r2SCAN ΔSCF on r2SCAN+rVV10 geometries run on β-Si3N4(10-10) surface with 4.5 NH2 and 4.5 NH groups per nm², surface N atom (bonded to 2 H and Si; accepting an H bond from N, donating an H bond to N; level with the surface's top heavy atom; one of 6 alike) (remark: its lab check passed, but had no case like this) finished: core-level N 1s binding energy (from the vacuum level, calibrated to one measured line) = 402.44 eV, core-level N 1s binding-energy shift (relative to the substrate's own line) = 1.09 eV, initial-state part of the N 1s shift (relative to the substrate's own line) = 0.15 eV, final-state (screening) part of the N 1s shift (relative to the substrate's own line) = 0.94 eV
PBEsol ΔSCF on r2SCAN+rVV10 geometries run on OH-terminated α-cristobalite SiO2(101) bearing 4.9 single Si–OH groups per square nanometer, N atom (in C16H41HfN4; bonded to H, 2 C and Hf; donating an H bond to O) of reacted Hf(NEt2)4 (turned into C16H41HfN4 (with H from the slab, on O)), adsorption density 0.61 nm⁻² (remark: its lab check passed, but had no case like this; other products may be lower) finished: core-level N 1s binding energy (from the vacuum level of the adsorbate-free surface, calibrated to one measured line) = 404.79 eV